Formula	Case	Functional	Remark	Result
a-SiO₂ slab with 4.1 surface OH per nm²	MoF6 adsorbed on a full inhibitor layer of (dimethylamino)trimethylsilane (bound by SiMe3(NMe2) + H* → SiC3H9* + C2H7N; 2.8 per nm²), less one molecule per cell,, 1.45 nm² slab cell, gas phase at 10 Pa	transition-state theory on rev-vdW-DF2//r2SCAN+rVV10	not checked against measurements; one patch of a glass that a learned potential made; the slab has a lower form; with estimated vibrations	log₁₀ of the equilibrium fractional surface coverage of the undissociated molecule at 400 °C, reactions excluded -9.9
amorphous Si₃N₄ with 4.3×10¹⁴ cm⁻² NH₂ and 4.3×10¹⁴ cm⁻² NH	(2,4-dimethylpentadienyl)(ethylcyclopentadienyl)ruthenium adsorbed on a full inhibitor layer of acetylacetone (enol) (bound by Hacac + NH2* → C5H7O2* + NH3; 3.4 per nm²), less one molecule per cell,, 1.16 nm² slab cell, gas phase at 10 Pa	transition-state theory on rev-vdW-DF2//r2SCAN+rVV10	not checked against measurements; crowded by its periodic images; one patch of a glass that a learned potential made; the slab has a lower form; with estimated vibrations	log₁₀ of the equilibrium fractional surface coverage of the undissociated molecule at 250 °C, reactions excluded -8.2
amorphous MoO3 with 4.1 OH per nm² (a model of molybdenum's native oxide)	H2O adsorbed on a full inhibitor layer of aniline (bound by aniline + OH* → C6H6N* + H2O; 2.7 per nm²), 1.46 nm² cell, gas at 10 Pa	transition-state theory on r2SCAN+rVV10	this method missed its lab check on layers' densities and losses; one patch of a glass that a learned potential made	log₁₀ of the equilibrium fractional surface coverage of the undissociated molecule at 250 °C, reactions excluded -6.7
clean (0001) surface of ruthenium	(benzene)(1,3-cyclohexadiene)ruthenium adsorbed on a full inhibitor layer of butanethiol (bound by BuSH → C4H9S* + ½ H2; 5.7 per nm²), less one molecule per cell,, 1.57 nm² slab cell, gas phase at 10 Pa	transition-state theory on r2SCAN+rVV10	not checked against measurements; with estimated vibrations	log₁₀ of the equilibrium fractional surface coverage of the undissociated molecule at 250 °C, reactions excluded -8.5
model of the native oxide film on cobalt, wurtzite CoO(0001) with bridging OH at a surface density of 5.7 nm⁻²	MoCl5 adsorbed on a full inhibitor layer of acetic acid (bound by AcOH + OH* → C2H3O2* + H2O; 5.7 per nm²), less one molecule per cell,, 1.40 nm² slab cell, gas phase at 10 Pa	transition-state theory on HSE06-D3(BJ)//r2SCAN+rVV10	not checked against measurements; it binds more strongly between the inhibitors; with estimated vibrations	log₁₀ of the equilibrium fractional surface coverage of the undissociated molecule at 400 °C, reactions excluded -8.1
bare Mo(110)	Mo(CO)6 adsorbed on a full inhibitor layer of ethanol (bound by EtOH → C2H5O* + ½ H2; 5.9 per nm²), 1.54 nm² cell, gas at 10 Pa	transition-state theory on rev-vdW-DF2//r2SCAN+rVV10	not checked against measurements; with estimated vibrations	log₁₀ of the equilibrium fractional surface coverage of the undissociated molecule at 250 °C, reactions excluded -9.8
a-Al₂O₃ slab with 7.2 surface OH per nm²	Mo(CO)6 adsorbed on a full inhibitor layer of ethanethiol (bound by EtSH + OH* → C2H5S* + H2O; 4.5 per nm²), less one molecule per cell,, 1.11 nm² slab cell, gas phase at 10 Pa	transition-state theory on ωB97M-V//r2SCAN+rVV10	not checked against measurements; one patch of a glass that a learned potential made; the slab has a lower form; with estimated vibrations	log₁₀ of the equilibrium fractional surface coverage of the undissociated molecule at 250 °C, reactions excluded -6.1
a-HfO₂ slab with 6.7 surface OH per nm²	ethanethiol adsorbed, 1.19 nm² slab cell, gas phase at 10 Pa	transition-state theory on r2SCAN+rVV10	not checked against measurements; one patch of a glass that a learned potential made	log₁₀ of the equilibrium fractional surface coverage of the undissociated molecule at 250 °C, reactions excluded -4.3
clean TiSi₂(001) with the C54 structure	tricarbonyl(trimethylenemethane)ruthenium adsorbed on a full inhibitor layer of bis(dimethylamino)dimethylsilane (bound by SiMe2(NMe2)2 → SiC4H12N* + C2H6N*; 1.3 per nm²), 1.57 nm² slab cell, gas phase at 10 Pa	transition-state theory on rev-vdW-DF2//r2SCAN+rVV10	not checked against measurements; the slab has a lower form; with estimated vibrations	log₁₀ of the equilibrium fractional surface coverage of the undissociated molecule at 250 °C, reactions excluded -6.8
clean p(2×2)-reconstructed Si(100) surface with asymmetric dimers	SiH4 adsorbed, 1.18 nm² slab cell, gas phase at 10 Pa	transition-state theory on rev-vdW-DF2//r2SCAN+rVV10	this method missed its lab check on desorption	log₁₀ of the equilibrium fractional surface coverage of the undissociated molecule at 250 °C, reactions excluded -7.4
native copper oxide modeled as Cu₂O(100) with 5.6 bridging OH nm⁻²	acetic acid adsorbed, 1.43 nm² slab cell, gas phase at 10 Pa	transition-state theory on HSE06-D3(BJ)//r2SCAN+rVV10	not checked against measurements	log₁₀ of the equilibrium fractional surface coverage of the undissociated molecule at 250 °C, reactions excluded -5.1
clean TiN(100) surface	tetrakis(dimethylamido)molybdenum adsorbed on a full inhibitor layer of acetic acid (bound by AcOH → C2H3O2* + ½ H2; 5.6 per nm²), 1.78 nm² slab cell, gas phase at 10 Pa	transition-state theory on r2SCAN+rVV10	not checked against measurements; its electronic state is in doubt; with estimated vibrations	log₁₀ of the equilibrium fractional surface coverage of the undissociated molecule at 250 °C, reactions excluded -10.4